Simulation summary

We ran DFT (LDA) on AlN in the zinc blende structure with As on 4.17% of anion sites (Al48N46As2 periodic cell, no epitaxial constraint, relaxed lattice) (remark: not checked against measurements) and found that its a-axis length is 4.392 Å.

When an O atom (bonded to 1 In and 2 Ga; 3.14 Å from the defect) at an O vacancy holding one H (charge -1; as H on metal; the missing O was bonded to 1 In, 2 Ga and 1 Zn; nearest metals Zn at 1.9 Å, Ga at 1.9 Å, In at 2.5 Å, Ga at 2.9 Å and Ga at 3.1 Å) in non-crystalline InGaZnO4 is calculated with DFT-r2SCAN (remark: not checked against measurements; a learned potential made the glass; it may ionize in a larger cell; metals trap two of the electrons, and in HSE06 such forms are almost never as stable as charge +1; includes a lasting rearrangement of the glass; without the cell's charged background, about 0.2 eV higher per unit of positive charge; with the core hole its sign may differ), the initial-state O 1s binding energy relative to the average for oxygen in the defect-free film is 0.01 eV and the initial-state O 1s core-level shift (CLS) from the same atom's binding energy in the pristine structure is -0.22 eV.

We ran rev-vdW-DF2//r²SCAN+rVV10 on the reaction Cu* + Cl* + CF3COOH(g) → Cu(CF3COO)* + HCl(g) at a top Cu atom (originally bonded to 4 Cl) on CuCl2 (001) (1.67 nm² surface cell) (remark: not checked against measurements; a lower magnetic state may exist; its electronic state is in doubt) and found that its ΔE_rxn for the ligand-uptake step is 0.70 eV.

We ran DFT-HSE06 on N_O in ferroelectric orthorhombic hafnium oxide (O site type: 4 × Hf at mean 2.18 Å, spin polarization 0 μB at q = +7 and 1 μB at q = +6) (remark: it has rearranged away from the named sites; a lower electronic state was found; one charge is never the lowest (negative U); an unsure charge correction; one vibration describes it poorly; a lower structure may be missing; such values missed their lab check) and found that its dimensionless Huang–Rhys coupling constant S for the defect relaxing in charge state +7 from its charge +6 geometry is 49, its effective vibrational energy ħΩ of the charge +7 state along the +7/+6 configuration coordinate is 52 meV, its dimensionless Huang–Rhys coupling constant S for the defect relaxing in charge state +6 from its charge +7 geometry is 150 and its effective vibrational energy ħΩ of the charge +6 state along the +7/+6 configuration coordinate is 24 meV.